Computed values

According to DFT-r2SCAN, perovskite calcium hafnate has a BTE-calculated LTC along the a axis at 300 K using r2SCAN of 4.48 W/m-K, a b-axis lattice thermal conductivity at 300 K from the Boltzmann transport equation with r2SCAN of 5.07 W/m-K, a κL along c at 300 K (r2SCAN-BTE) of 5.26 W/m-K, a thermal-conductivity-weighted median phonon mean free path at 300 K from r2SCAN BTE calculations of 30.6 nm, a r2SCAN-BTE orientationally averaged lattice thermal conductivity at 300 K in the isotopically pure limit of 4.97 W/m-K and a proportion of heat-carrying phonon scattering due to four-phonon interactions in an r2SCAN BTE calculation at 300 K of 9.6 %.

At the DFT-r2SCAN level, NbMg2O2F3 [Imm2] shows a BTE-calculated LTC along the a axis at 300 K using r2SCAN of 23.31 W/m-K, a b-axis lattice thermal conductivity at 300 K from the Boltzmann transport equation with r2SCAN of 4.17 W/m-K, a κL along c at 300 K (r2SCAN-BTE) of 13.96 W/m-K, a thermal-conductivity-weighted median phonon mean free path at 300 K from r2SCAN BTE calculations of 24.6 nm, a r2SCAN-BTE orientationally averaged lattice thermal conductivity at 300 K in the isotopically pure limit of 13.95 W/m-K and a proportion of heat-carrying phonon scattering due to four-phonon interactions in an r2SCAN BTE calculation at 300 K of 5.5 %.

At the DFT-r2SCAN level, Mn3GeO8 [Pm] (remark: without scattering by spins) shows a BTE-calculated LTC along the a axis at 300 K using r2SCAN of 28.99 W/m-K, a b-axis lattice thermal conductivity at 300 K from the Boltzmann transport equation with r2SCAN of 65.85 W/m-K, a κL along c at 300 K (r2SCAN-BTE) of 27.24 W/m-K, a r2SCAN-BTE orientationally averaged lattice thermal conductivity at 300 K in the isotopically pure limit of 41.35 W/m-K and a largest principal value of the r2SCAN BTE lattice thermal conductivity tensor at 300 K of 65.85 W/m-K.

According to DFT-r2SCAN, BaNaBr3 [Cmcm] has a BTE-calculated LTC along the a axis at 300 K using r2SCAN of 0.77 W/m-K, a b-axis lattice thermal conductivity at 300 K from the Boltzmann transport equation with r2SCAN of 0.45 W/m-K, a κL along c at 300 K (r2SCAN-BTE) of 0.77 W/m-K, a thermal-conductivity-weighted median phonon mean free path at 300 K from r2SCAN BTE calculations of 5.3 nm, a r2SCAN-BTE orientationally averaged lattice thermal conductivity at 300 K in the isotopically pure limit of 0.66 W/m-K and a proportion of heat-carrying phonon scattering due to four-phonon interactions in an r2SCAN BTE calculation at 300 K of 15.0 %.

According to DFT-r2SCAN, calcium zirconium borate [R-3] has a BTE-calculated LTC along the a axis at 300 K using r2SCAN of 7.92 W/m-K, a b-axis lattice thermal conductivity at 300 K from the Boltzmann transport equation with r2SCAN of 7.92 W/m-K, a κL along c at 300 K (r2SCAN-BTE) of 5.09 W/m-K, a thermal-conductivity-weighted median phonon mean free path at 300 K from r2SCAN BTE calculations of 23.4 nm, a r2SCAN-BTE orientationally averaged lattice thermal conductivity at 300 K in the isotopically pure limit of 7.13 W/m-K and a proportion of heat-carrying phonon scattering due to four-phonon interactions in an r2SCAN BTE calculation at 300 K of 5.5 %.

According to DFT-r2SCAN, wurtzite-stannite Cu2CdGeS4 [Pmn21] has a BTE-calculated LTC along the a axis at 300 K using r2SCAN of 4.86 W/m-K, a b-axis lattice thermal conductivity at 300 K from the Boltzmann transport equation with r2SCAN of 3.77 W/m-K, a κL along c at 300 K (r2SCAN-BTE) of 4.74 W/m-K, a thermal-conductivity-weighted median phonon mean free path at 300 K from r2SCAN BTE calculations of 146.7 nm, a r2SCAN-BTE orientationally averaged lattice thermal conductivity at 300 K in the isotopically pure limit of 4.52 W/m-K and a proportion of heat-carrying phonon scattering due to four-phonon interactions in an r2SCAN BTE calculation at 300 K of 15.6 %.

At the DFT-r2SCAN level, In2CdGeN4 [Cmc21] shows a BTE-calculated LTC along the a axis at 300 K using r2SCAN of 28.37 W/m-K, a b-axis lattice thermal conductivity at 300 K from the Boltzmann transport equation with r2SCAN of 27.99 W/m-K, a κL along c at 300 K (r2SCAN-BTE) of 33.68 W/m-K, a thermal-conductivity-weighted median phonon mean free path at 300 K from r2SCAN BTE calculations of 280.6 nm, a r2SCAN-BTE orientationally averaged lattice thermal conductivity at 300 K in the isotopically pure limit of 31.36 W/m-K and a proportion of heat-carrying phonon scattering due to four-phonon interactions in an r2SCAN BTE calculation at 300 K of 5.2 %.

According to DFT-r2SCAN, ScCuBaS3 [Cmcm] has a BTE-calculated LTC along the a axis at 300 K using r2SCAN of 4.31 W/m-K, a b-axis lattice thermal conductivity at 300 K from the Boltzmann transport equation with r2SCAN of 2.37 W/m-K, a κL along c at 300 K (r2SCAN-BTE) of 2.76 W/m-K, a thermal-conductivity-weighted median phonon mean free path at 300 K from r2SCAN BTE calculations of 16.8 nm, a r2SCAN-BTE orientationally averaged lattice thermal conductivity at 300 K in the isotopically pure limit of 3.17 W/m-K and a proportion of heat-carrying phonon scattering due to four-phonon interactions in an r2SCAN BTE calculation at 300 K of 9.0 %.